* (CH3)2PH adsorbed on a Sn–Si dimer of the Si(100) surface under −3% strain: CCSD(T) embedded in MP2 adsorption energy E_ads of the intact molecule (positive if exothermic) 1.03 eV, activation barrier for H transfer 1.00 eV, binding energy of the dissociated state 2.10 eV, exothermicity of the dissociation step 1.07 eV
* H2O/Ge(100) (Ge–Si dimer site, strain ε = −1%): PySCF (PBE0-D3) adsorption energy E_ads of the intact molecule (positive if exothermic) 0.515 eV, activation barrier for H transfer 0.352 eV, binding energy of the dissociated state 2.08 eV, exothermicity of the dissociation step 1.56 eV
* CH3SH on a Sn–Ge dimer of Ge(100) at −1% strain: CCSD(T) embedded in MP2 adsorption energy E_ads of the intact molecule (positive if exothermic) 0.697 eV, activation barrier for H transfer 0.458 eV, binding energy of the dissociated state 2.01 eV, exothermicity of the dissociation step 1.31 eV
* CH3SeH on a Sn–Ge dimer of Si(100) at −1% strain: CCSD(T) embedded in MP2 adsorption energy E_ads of the intact molecule (positive if exothermic) 0.711 eV, activation barrier for H transfer 0.376 eV, binding energy of the dissociated state 2.25 eV, exothermicity of the dissociation step 1.54 eV
* CH3SH at a Ge dimer site on +1%-strained Si(100): CCSD(T) embedded in MP2 adsorption energy E_ads of the intact molecule (positive if exothermic) 0.861 eV, activation barrier for H transfer 0.268 eV, binding energy of the dissociated state 2.39 eV, exothermicity of the dissociation step 1.53 eV
* CH3PH2 at a Ge dimer site on −3%-strained Si(100): CCSD(T) embedded in MP2 adsorption energy E_ads of the intact molecule (positive if exothermic) 1.19 eV, activation barrier for H transfer 0.818 eV, binding energy of the dissociated state 2.22 eV, exothermicity of the dissociation step 1.03 eV
* CH3SeH at a Ge dimer site on −2%-strained Ge(100): Serenity (CCSD(T)-in-PBE projector embedding) adsorption energy E_ads of the intact molecule (positive if exothermic) 0.959 eV, activation barrier for H transfer 0.163 eV, binding energy of the dissociated state 2.80 eV, exothermicity of the dissociation step 1.84 eV
* (GeH3)2NH on a Si–Ge dimer of Si(100): PySCF (PBE0-D3) adsorption energy E_ads of the intact molecule (positive if exothermic) 1.73 eV, activation barrier for H transfer 0.784 eV, binding energy of the dissociated state 2.68 eV, exothermicity of the dissociation step 0.942 eV